DFT results

| Formula | System | Method | Remark | Initial-state energy relative to the isolated neutral site and gas-phase HCl [eV] | Energy at the top of the minimum-energy path relative to the unreacted neutral site and isolated HCl [eV] | Final-state energy relative to the isolated neutral site and gas-phase HCl [eV] |
|---|---|---|---|---|---|---|
| an O vacancy near the interface of SiO2 on Si0.75Ge0.25(001) strained to Si | 2.0 Å into the amorphous SiO2 from interface 1, total charge 0, reaction: Si-Si + HCl → Si-Cl + H-Si | r²SCAN | one path at one site in one model; may include a change elsewhere in the stack; not checked against measurements | 0.70 | 1.63 | -0.64 |